DFT results

TlCeNiSe3 (P21/m); hybrid DFT (HSE06); theoretical band gap: 0.00 eV
tetragonal Ca2Sb (P4/nmm); hybrid DFT (HSE06); theoretical band gap: 0.00 eV
rhombohedral YScSeS (R3m); hybrid DFT (HSE06); theoretical band gap: 0.00 eV
rhombohedral rhenium tribromide (R-3m); hybrid DFT (HSE06); theoretical band gap: 1.46 eV
monoclinic FrAgCu2Se2 (C2/m); hybrid DFT (HSE06); theoretical band gap: 2.63 eV
Rb2PuSe3 (C2/m); hybrid DFT (HSE06); theoretical band gap: 1.24 eV
monoclinic SrCuInTe3 (P21/m); hybrid DFT (HSE06); theoretical band gap: 0.67 eV
monoclinic BaSr2PtO6 (P21/c); hybrid DFT (HSE06); theoretical band gap: 0.77 eV